{"compound": "Zr3RuZn2", "space_group": "P-3m1", "method": "DFT (r2SCAN)", "interband ε2 (0.5 eV)": 59, "interband ε2 (0.75 eV)": 48, "interband ε2 (1 eV)": 43, "interband ε2 (1.25 eV)": 36, "interband ε2 (1.5 eV)": 34, "interband ε2 (2 eV)": 23}
{"compound": "Sn2Ni4Sm", "space_group": "I4/mcm, tetragonal", "method": "DFT (r2SCAN)", "interband ε2 (0.5 eV)": 51, "interband ε2 (0.75 eV)": 35, "interband ε2 (1 eV)": 26, "interband ε2 (1.25 eV)": 23, "interband ε2 (1.5 eV)": 22, "interband ε2 (2 eV)": 14}